r²SCAN+rVV10 gives the reaction Si-O + HF → Si-F + H-O of one molecule with one Si-O bond in MgSiO3 (amorphous) (at a representative 1.61 Å Si–O bond, with the attacked Si coordinated by 4 O, and the leaving O by 2 Si and 1 Mg at 126° and 130° to that bond) (remark: this method missed its lab check on reaction energies; a learned potential made the glass; other bonds change too; the search is unsure in glasses with a metal; the attacked bond doesn't fully break) an overall reaction energy from the free gas molecule and guest-free glass to the product (negative if downhill) of 0.01 eV.
r²SCAN+rVV10 gives a Cl atom (in Cl3Si; bonded to Si, and to Al of the surface) of reacted SiCl4 (split into Cl3Si (on Al) and Cl (on Al)) on clean Al(111) (surface concentration Γ = 0.91 nm⁻²) (remark: other products may be lower) a Cl–Si bond length of 2.19 angstrom, an interatomic distance of the Cl-Al bond (adsorbate to substrate) of 2.61 angstrom and a vertical distance above the highest heavy atom of the adsorbate-free surface of 2.7 angstrom.
HSE06 predicts that an N vacancy near the interface of Si3N4 on Si(001) (2.4 Å into the amorphous Si3N4 from interface 1, at a site bonded to 3 Si) (remark: one site in one model) has a net spin polarization N↑ − N↓ in charge state -1 of 0.00 μB and a d(Si–Si), shortest across the vacancy in the -1 charge state of 2.42 angstrom.
ωB97X-D3(BJ) predicts that gaseous CI⁺ (singlet, cation of: iodomethylidyne radical) has an internuclear separation R(C–I) of 1.886 angstrom.
rev-vdW-DF2 gives Al(Me-amd)Cl2 adsorbed on Al/Ir-terminated IrAl(110) (Me-amd: N,N'-dimethylacetamidinate) (remark: this method missed its lab check) an adsorption energy E_ads (negative = bound) of -2.12 eV and a formation energy referenced to solid Al and gas-phase CH4, NH3, HCl and H2 of -1.17 eV.
r²SCAN-D4//ωB97X-D3(BJ) predicts that the gas-phase dissociative electron attachment e⁻ + SiMe2(NiPr2) → SiMe(NiPr2) + CH3⁻ (remark: not checked against measurements) has a thermochemical threshold Eth(0 K) of 2.25 eV.
r²SCAN+rVV10 predicts that one Ni atom adsorbed on suspended graphene with an SW(55-77) defect (TS for passing through the sheet) has a magnitude of z relative to the sheet midplane of 0.01 angstrom, a net Bader charge of Ni of 0.64 e, a μ_Ni (Hirshfeld) of 0.00 μB, a M_tot of 0 μB, a d_min(Ni–C) of 1.72 angstrom and a deformation energy, E_def, of the 2D sheet of 7.21 eV.
ωB97X-D3(BJ) gives gaseous GeH2F2⁺ (doublet, cation of: difluorogermane) a Hirshfeld charge on Ge of 0.87 e, a lowest Hirshfeld (stockholder) charge at any one hydrogen centre of 0.10 e, a highest q_Hirshfeld among the H atoms of 0.25 e, a Hirshfeld charge on each F atom of -0.11 e, a spin population (Hirshfeld) of the germanium atom of 0.21 and a lowest Hirshfeld atomic spin density among the H atoms of 0.05.
HSE06 on r²SCAN geometries gives an In atom (bonded to 5 O; 2.75 Å from the defect) at interstitial H (charge -1; as a hydroxyl; nearest metals Ga at 2.4 Å, In at 2.7 Å, In at 2.8 Å, In at 2.8 Å and In at 3.2 Å) in amorphous In-Ga-O with In:Ga = 2:1 (remark: such values missed their lab check, which had only other elements; a learned potential made the glass; it may ionize in a larger cell; metals trap two of the electrons, and in HSE06 such forms are almost never as stable as charge +1) a ¹¹⁵In quadrupole coupling C_Q (eQV_zz/h) of 146 MHz.
r²SCAN+rVV10 gives tris(dimethylamino)silane adsorbed on clean Ru(0001) (cell footprint 1.01 nm²) an energy of molecular adsorption, with negative values meaning bound of -2.13 eV.
harmonic transition-state theory on r²SCAN+rVV10//rev-vdW-DF2 predicts that the reaction Rh(acac)(cod)* → Rh(acac)* + cod* on Rh(111) precovered with 2.5 CH3 per nm² (1.57 nm² cell, acac: acetylacetonate, cod: 1,5-cyclooctadiene) (remark: the same calculation in rev-vdW-DF2 missed its lab check on clean surfaces' barriers; the search may have missed a lower arrangement of the layer; DFT didn't follow the whole path; the slab's lower magnetic state isn't used; may be too fast, as any rise to the separated fragments isn't counted) has a log10 of the reactive sticking coefficient at 300 °C, neglecting site blocking by the layer of 0.0.
LAK on r²SCAN geometries predicts that a Ga atom (bonded to 4 O; 3.74 Å from the defect) at interstitial H (charge -1; as H on metal; nearest metals Ga at 1.6 Å, Zn at 2.1 Å, Ga at 2.6 Å, Zn at 2.7 Å and Ga at 3.1 Å) in amorphous In-Ga-Zn oxide (In:Ga:Zn = 1:1:2) (remark: such values missed their lab check; a learned potential made the glass; usually not the lowest form at this charge) has a C_Q (e²qQ/h) of ⁷¹Ga of 14.0 MHz.
PBE0-D3(BJ) predicts that the gas-phase reaction ZnHPh → Zn + C6H6 (remark: not checked against measurements) has a single-step barrier height in enthalpy at 298 K of 325.1 kJ mol⁻¹ and an activation entropy ΔS‡ at T = 298 K and p = 1 bar for a single step of 29 J/(mol K).
PBEsol + Boltzmann transport with a constant mean free path gives Mo3Ni2N (space group P4_132, cubic) (r²SCAN geometry) (remark: the same calculation in r2SCAN missed its lab check; may not be converged) a Hall carrier concentration nH at 295 K (from the magnitude of the mean RH) of 8.40 ×10²² cm⁻³ and a Hall mobility per nm of mean free path at 295 K of 0.194 cm²/Vs.
r²SCAN+rVV10 predicts that tetragonal (P42/nmc) ZrO2 with Ge on 6.25% of the cation sites (clamped to the polar phase's (001) plane at -3% biaxial strain, in its own lowest orientation, one quasi-random Zr30Ge2O64 cell) has a Bader charge of Ge (average) of 2.51 e, a Bader charge of Zr (average) of 2.69 e and a Bader charge of O (average) of -1.34 e.
PBE0-D3(BJ)//ωB97X-D3(BJ) predicts that the gas-phase dissociative ionization e⁻ + RuCpCl(CO) → RuCpCl⁺ + CO + 2 e⁻ (remark: not checked against measurements) has a thermochemical threshold Eth(0 K) of 9.28 eV.